Calculated properties

DFT (PBEsol) gives a neutral Mg vacancy in MgPt2Ni (P4/mmm) (32-atom cell) (remark: doubtful) a net spin moment of the cell of 5.326 μB. HSE06 hybrid DFT predicts that the (001) surface of La3Zn2 (I4/mmm) (9.5 Å film) (remark: doubtful: it includes the strain energy of another functional's geometry) has a surface energy of 0.66 J/m².